Simulation summary

[r2SCAN+rVV10] pristine TiN(100), reaction [C4H9O3P]H* + RuCp2 → [C4H9O3P]Ru(C5H5)* + CpH (RuCp2 = bis(cyclopentadienyl)ruthenium) at a full inhibitor layer of butylphosphonic acid (bound by BuPO3H2 → PC4H10O3* + ½ H2; 5.6 per nm²), lateral cell area: 1.78 nm² (remark: not checked against measurements; from a constrained structure, not a true saddle; its electronic state is in doubt): activation barrier (from the adsorbed state) = 9.10 eV
[r2SCAN-D4//ωB97X-D3(BJ)] reactant complex of the gas-phase abstraction Ru(C2H5)Cp(CO)2 + NH2 → Ru(C2H4)Cp(CO)2 + NH3, multiplicity = 2 (remark: not checked against measurements): enthalpy at 298 K relative to the separated reactants = -9.4 kJ/mol
[r2SCAN-D4/SMD//B3LYP-D4] cleavage of the Si–O bond by aqueous F⁻ in the SiF3-OSi(OH)2F cluster model of SiO2, 3 additional explicit water molecules, 1 M etchant, associative mechanism (remark: this method missed its lab check): Gibbs energy of the reactant complex relative to the separated reactants (25 °C) = -3.5 kJ/mol, Gibbs energy of the first intermediate relative to the separated reactants (adduct, 25 °C) = -52.4 kJ/mol, Gibbs energy of the second transition state relative to the separated reactants (Si-O forms, 25 °C) = -27.6 kJ/mol, Gibbs energy of the second intermediate relative to the separated reactants (adduct, 25 °C) = -44.6 kJ/mol, Gibbs energy of the third transition state relative to the separated reactants (Si-O breaks and 2 H transfers, 25 °C) = -15.0 kJ/mol, Gibbs energy of the product complex relative to the separated reactants (25 °C) = -42.5 kJ/mol
[LAK on r2SCAN geometries] amorphous In-Zn-O with In:Zn = 1:5, In atom (neighbours O at 2.06, 2.11, 2.19 and 2.19 Å; nearest metal Zn at 2.68 Å; 2.32 Å from the defect) with the most spin in its sphere at an O vacancy (charge +1; the missing O was bonded to 2 In and 2 Zn; nearest metals Zn at 2.0 Å, In at 2.3 Å, Zn at 2.5 Å, In at 2.9 Å and Zn at 3.3 Å) (remark: not checked against measurements; a learned potential made the glass; it may ionize in a larger cell; the isotropic part lacks core polarization; this form is never the stable one in HSE06): isotropic ¹¹⁵In hyperfine coupling = 2026 MHz, principal ¹¹⁵In hyperfine value (smallest in size) = 1984 MHz, principal ¹¹⁵In hyperfine value (middle in size) = 1990 MHz, principal ¹¹⁵In hyperfine value (largest in size) = 2104 MHz
[HSE06-D3(BJ)//r2SCAN+rVV10] ZrO2(-111) (monoclinic, fluorinated surface, 18.0 F/nm²), ligand transfer F* + AlCl(CH3)2 → CH3* + AlFCl(CH3), which hands CH3 to a top Zr atom (originally bonded to 5 F and 3 O), lateral cell area of 1.33 nm² (remark: r2SCAN+rVV10 missed its lab check on barriers; a higher saddle may lie on the way; a lower path may exist; the barrier may be largely the molecule's release from another site; the starting site has a lower form; the surface is metastable, as it has a lower form): activation barrier (from the adsorbed state) = 1.26 eV, transition-state energy (relative to the separated reactants) = -0.34 eV, reverse barrier (from the adsorbed products) = 0.98 eV, overall barrier (largest rise from any state to a later one, desorption included) = 1.86 eV
[r2SCAN-D4/SMD//B3LYP-D4] hydrolytic scission of the Si–N linkage of Si(NH2)3-NH2, a molecular model of silicon nitride, facilitated by F⁻ in aqueous medium, 3 additional explicit water molecules, 1 M etchant, associative mechanism (remark: this method missed its lab check): Gibbs energy of the reactant complex relative to the separated reactants (25 °C) = 13.8 kJ/mol, Gibbs energy of the first transition state relative to the separated reactants (Si-O forms, 25 °C) = 80.7 kJ/mol, Gibbs energy of the intermediate relative to the separated reactants (adduct, 25 °C) = 1.9 kJ/mol, Gibbs energy of the second transition state relative to the separated reactants (Si-N breaks, 25 °C) = 15.6 kJ/mol, Gibbs energy of the product complex relative to the separated reactants (25 °C) = -33.5 kJ/mol
[r2SCAN + Boltzmann transport with electron-phonon scattering] θ-tantalum nitride (P-6m2) (remark: this method missed its lab check on Hall coefficients for a constant mean free path; its Fermi surface is small, so slight doping could change this greatly): ordinary weak-field Hall coefficient at 295 K (negative if electron-like) (field along a) = 488 ×10⁻¹⁰ m³/C, ordinary weak-field Hall coefficient at 295 K (negative if electron-like) (field along c) = 436 ×10⁻¹⁰ m³/C, ordinary weak-field Hall coefficient at 295 K (negative if electron-like) (averaged over directions) = 471 ×10⁻¹⁰ m³/C, phonon-limited Hall mobility at 295 K (from the means over directions) = 1500 cm²/(V s)
[transition-state theory on rev-vdW-DF2//r2SCAN+rVV10] clean (110) facet of Mo, MoCl5 adsorbed on a full inhibitor layer of imidazole (bound by imidazole → C3H3N2* + ½ H2; 5.9 per nm²), less one molecule per cell,, lateral cell area: 1.54 nm² (remark: not checked against measurements; each molecule is taken to wait as the bound ion; the adsorbed precursor is ionized, so this holds only at about one per cell; with estimated vibrations): Arrhenius activation energy of molecular desorption (400 °C) = 3.34 eV, log10 of the rate constant of molecular desorption in s⁻¹ (250 °C) = -15.4, log10 of the rate constant of molecular desorption in s⁻¹ (400 °C) = -8.2, log10 of the rate constant of molecular desorption in s⁻¹ (550 °C) = -3.6
[PBEsol on HSE06 geometries] silicon (Si), substitutional B neighboring substitutional Au (B_Si–Au_Si), charge +1, spin 1/2, about C3v symmetry, nucleus: Si with 3 Si at 2.35 to 2.37 Å and 1 Au at 2.51 Å, 4.09 Å from the atom with the most spin, mean of 3 alike (remark: sensitive to the k-mesh; rough, as it's sensitive to the k-mesh; the isotropic part lacks core polarization): isotropic ²⁹Si hyperfine coupling a = -14.2 MHz, axial ²⁹Si hyperfine coupling b (A∥ = a + 2b) = -3.40 MHz
[ωB97M-V//ωB97X-D3(BJ)] dissociation of SiBrI into SiI and Br in the gas phase (remark: not checked against measurements): bond dissociation energy at 0 K = 3.62 eV
[r2SCAN+rVV10//rev-vdW-DF2] Ir–ring bond cleavage in Ir(cyclo[CCHCHCHCH])(CO)2* on Ir(111) to give adsorbed Ir(CO)2 and adsorbed cyclo[CCHCHCHCH] (remark: this method puts whole depositions too far uphill): reaction energy (each species adsorbed separately) = 0.76 eV
[optB88-vdW//rev-vdW-DF2] CN overlayer on θ-CuAl2(001) with Al termination, simulation cell of 1.46 nm² in the surface plane (remark: not checked against measurements; the surface itself rearranges; lies above a mixture of thinner and denser layers in rev-vdW-DF2): mean formation energy per adsorbate (5.5 per nm², against CH4(g), NH3(g) and H2(g)) = 2.07 eV, mean formation energy per adsorbate (8.2 per nm², against CH4(g), NH3(g) and H2(g)) = 2.18 eV